{"formula": "Hf2ZrN2", "sg": "R3m", "case": "at 10 GPa", "xc": "DFT (r2SCAN)", "density of states within about 0.2 eV of the Fermi level [states/eV per atom]": 0.305}
{"formula": "silver hydrogen fluoride", "sg": "#194", "case": "(0001)-plane biaxial strain: +2.4%", "xc": "HISS", "volume [Å³ per atom]": 14.7}
{"formula": "Y2MnRu2", "sg": "#71", "xc": "r2SCAN+rVV10", "density of states within about 0.2 eV of the Fermi level [states/eV per atom]": 0.605, "spin polarisation near the Fermi level [%]": 17.98, "largest spin moment on one atom [μB]": 3.889}
{"formula": "TiNi6Ga", "sg": "P4/mmm", "case": "+3.6% shear strain between [100] and [001]", "xc": "HLE17", "density of states within about 0.2 eV of the Fermi level [states/eV per atom]": 0.564}
{"formula": "Na2NiH4", "sg": "#139", "xc": "DFT-LDA", "volume [Å³ per atom]": 9.1}
{"formula": "Hf6VSb2", "sg": "#189", "xc": "DFT (r2SCAN)", "lattice constant a [Å]": 7.669, "lattice constant c [Å]": 3.713, "density [g/cm³]": 11.99, "mean distance to the nearest neighbour [Å]": 2.828, "shortest distance from Hf to its first shell of neighbours [Å]": 2.626, "longest distance from Hf to its first shell of neighbours [Å]": 3.713}
{"formula": "Mo15Ru", "sg": "#221", "xc": "DFT (r2SCAN)", "density of states within about 0.4 eV of the Fermi level [states/eV per atom]": 0.758}
{"formula": "Hf4Zr2FeAs2", "sg": "#38", "case": "-1% uniaxial strain parallel to [010]", "xc": "hybrid DFT (HSE06)", "density of states within about 0.2 eV of the Fermi level [states/eV per atom]": 0.498, "energy relative to the unstrained cell [meV/atom]": 1.134, "uniaxial stress, positive in tension [GPa]": -1.946}
{"formula": "AlGaNAs", "sg": "#25", "case": "Pmm2 configuration, 44% heteroatomic pairs", "xc": "DFT (PBEsol)", "volume [Å³ per atom]": 16.0}
{"formula": "NaZr2Cl6", "sg": "#162", "case": "lattice parameters set to NaTi2Cl6 values", "xc": "TASK", "density of states within about 0.2 eV of the Fermi level [states/eV per atom]": 1.058}
{"formula": "BaSrLaBiO6", "sg": "#8", "case": "lattice parameters set to BaSrLaTaO6 values", "xc": "GW (G₀W₀@r2SCAN)", "calculated band gap [eV]": 4.07}
{"formula": "hcp ruthenium metal", "sg": "#194", "xc": "DFT (PBEsol)", "density of states within about 0.2 eV of the Fermi level [states/eV per atom]": 0.788, "mean Fermi velocity [10⁵ m/s]": 6.604}
{"formula": "C4H5BrN2O", "sg": "P-1", "case": "at 2 GPa", "xc": "rVV10", "calculated band gap [eV]": 3.37}
{"formula": "HfZrGe2O8", "sg": "#111", "xc": "mBJ", "median energy of the optical transitions [eV]": 9.953}
{"formula": "TaNb5W4Al2", "sg": "#107", "xc": "PET-OMat-S (machine-learned potential)", "volume [Å³ per atom]": 17.1}
{"formula": "I2Br", "sg": "#5", "case": "-1% uniaxial strain parallel to [100]", "xc": "GW (G₀W₀@HSE06)", "remark": "doubtful: the step to a band edge, which was taken from another method's bands, may not hold here", "calculated smallest direct gap [eV]": 3.179}
{"formula": "Rb2Pt3S4", "sg": "#69", "case": "(001)-plane biaxial strain: -2%", "xc": "HSE06@PBE", "calculated smallest direct gap [eV]": 2.493}
{"formula": "CdTiSO6", "sg": "#163", "xc": "DFT (PBEsol)", "volume [Å³ per atom]": 10.7}
{"formula": "MgLa3O", "sg": "Pm-3m", "case": "-2% uniaxial strain along [001]", "xc": "DFT (r2SCAN)", "density [g/cm³]": 5.699, "mean distance to the nearest neighbour [Å]": 2.753, "shortest distance from Mg to its first shell of neighbours [Å]": 3.596, "longest distance from Mg to its first shell of neighbours [Å]": 3.642, "mean transverse strain [%]": 0.532}
{"formula": "ordered Ta0.6Nb0.4C", "sg": "#71", "case": "(010)-plane biaxial strain: +2.25%", "xc": "DFT (PBEsol)", "density of states within about 0.2 eV of the Fermi level [states/eV per atom]": 0.353, "energy relative to the unstrained cell [meV/atom]": 27.69, "mean in-plane stress, positive in tension [GPa]": 16.75}
{"formula": "Sc2GaSb", "sg": "#63", "xc": "r2SCAN+SOC", "volume [Å³ per atom]": 22.8}
{"formula": "Mn2Ag", "sg": "#139", "xc": "DFT-LDA", "remark": "not the ground state", "density of states within about 0.2 eV of the Fermi level [states/eV per atom]": 0.792, "mean Fermi velocity [10⁵ m/s]": 3.167, "spin polarisation near the Fermi level [%]": -2.09, "largest spin moment on one atom [μB]": 3.192}
{"formula": "Cu2SrSnSe4", "sg": "#121", "case": "P = 2 GPa", "xc": "PET-OMAD-S (machine-learned potential)", "volume [Å³ per atom]": 22.9}
{"formula": "RuCoCuAl", "sg": "#99", "case": "applied [001]–[110] shear of +4.5%", "xc": "PBEsol+SOC", "density of states within about 0.2 eV of the Fermi level [states/eV per atom]": 1.182, "largest spin moment on one atom [μB]": 1.018, "largest orbital moment on one atom, in size [μB]": 0.066}
{"formula": "AgSn", "sg": "P6/mmm", "xc": "SCAN+rVV10", "remark": "doubtful", "density of states within about 0.2 eV of the Fermi level [states/eV per atom]": 0.404}
{"formula": "ordered Hf0.5Ti2.5Ga2", "sg": "#83", "xc": "PET-OMat-S (machine-learned potential)", "elastic constant C44 [GPa]": 93.44, "Poisson's ratio (Hill average)": 0.264, "longitudinal speed of sound in a polycrystal [km/s]": 5.447, "transverse speed of sound in a polycrystal [km/s]": 3.084, "elastic Debye temperature [K]": 397.2}
{"formula": "Ga7AlTeSe7", "sg": "#156", "case": "+1% uniaxial strain parallel to [1-100]", "xc": "HSE06+D3", "mean transverse strain [%]": -0.156}
{"formula": "Pt2Cu3Al5", "sg": "#123", "xc": "MACE-MPA-0 (machine-learned potential)", "volume [Å³ per atom]": 13.8}
{"formula": "monoclinic barium bismuthate", "sg": "#12", "case": "+3% [001] uniaxial strain, lateral dimensions fixed", "xc": "DFT (PBEsol)", "energy relative to the unstrained cell [meV/atom]": 9.151, "uniaxial stress, positive in tension [GPa]": 5.841}
{"formula": "Ru2Co2Ag", "sg": "I4mm", "case": "on the lattice of Ru2Co2Cu", "xc": "MGGAC", "density of states within about 0.2 eV of the Fermi level [states/eV per atom]": 0.843, "spin polarisation near the Fermi level [%]": -18.67, "largest spin moment on one atom [μB]": 1.698}
{"formula": "SrH2S2", "sg": "#164", "xc": "r2SCAN+rVV10", "lattice constant a [Å]": 4.621, "lattice constant c [Å]": 5.838, "density [g/cm³]": 2.365, "mean distance to the nearest neighbour [Å]": 1.675}
{"formula": "CsHg2TlTe4", "sg": "I222", "xc": "DFT (PBEsol)", "remark": "without LO-TO splitting", "highest zone-center phonon frequency [cm⁻¹]": 191}